First-principles data

formula, space group, case, theory, remark, ¹⁷⁷Hf isotropic hyperfine parameter a_iso [MHz], axial part (A∥ − A_iso)/2 of the ¹⁷⁷Hf hyperfine tensor [MHz]
monoclinic HfO2, P21/c, "Mn on Hf's site, charge -1, spin 2, about C1 symmetry, nucleus: Hf with 7 O at 2.04 to 2.25 Å, 3.1 Å from the atom with the most spin", r2SCAN on HSE06 geometries, hardly checked against measurements for such a metal; the isotropic part lacks core polarization, 4.86, 0.29